the TiN/o-Hf0.5Zr0.5O2/TiN stack in short circuit ((001)-oriented Pca2_1 film, Ti-terminated (111) electrodes) (8 cation planes thick, ordered alloy, rock-salt TiN strained to fit the film, single domain, polarization counted from cubic fluorite, with Ga in place of all the outermost cations and 1/2 O removed for each outermost cation at its top interface, at the bottom electrode) was studied in r²SCAN+rVV10 (remark: this method missed its lab check; an interface reacted; includes any change in the interface's bonding), where its electron barrier change ΔΦn upon polarization switching (away from the electrode minus toward it) equals 0.62 eV and its λ_eff equals 0.059 Å.

Within PBEsol on r²SCAN+rVV10 geometries, a shorted capacitor of polar (Pca21) Hf0.5Zr0.5O2 (001) between W(110) electrodes (8 cation planes thick, ordered alloy, bcc W strained to fit the film, abrupt single-domain model, polarization counted from cubic fluorite, with Ti in place of the metal of the electrode's first plane at its top interface, at the bottom electrode) (remark: the same calculation in r2SCAN+rVV10 missed its lab check; a band edge is near the Fermi level in r2SCAN+rVV10, so carriers may spill into the film; electrons in the film probably pin an interface's barrier; includes any change in the interface's bonding) is found to have an electron barrier change ΔΦn upon polarization switching (away from the electrode minus toward it) of -0.64 eV.

the Mo/o-Hf0.5Zr0.5O2/Mo stack in short circuit ((001)-oriented Pca2_1 film, (110)-oriented metal) (8 cation planes thick, ordered alloy, bcc Mo strained to fit the film, single domain, polarization counted from cubic fluorite, with In in place of all the outermost cations and 1/2 O removed for each outermost cation at its top interface, at the bottom electrode) was studied in r²SCAN+rVV10 (remark: this method missed its lab check; an interface reacted; includes any change in the interface's bonding), where its electron barrier change ΔΦn upon polarization switching (away from the electrode minus toward it) equals 0.30 eV and its λ_eff equals 0.032 Å.

Within LDA on r²SCAN+rVV10 geometries, a shorted capacitor of wurtzite Al0.67Sc0.33N (0001) between Pt(111) electrodes (8 cation planes thick, ordered alloy with zigzag chains of the rarer cation, fcc Pt strained to fit the film, single domain, with 1/3 O added for each outermost cation at its top interface, at the top electrode) (remark: the same calculation in r2SCAN+rVV10 missed its lab check; an interface reacted; includes any change in the interface's bonding) is found to have an electron barrier change ΔΦn upon polarization switching (away from the electrode minus toward it) of 0.55 eV.